formula & space group & theory & average electron effective mass [m₀] \\
\hline
Cs2SrSn2SeS3 & Cm & r2SCAN & 0.42 \\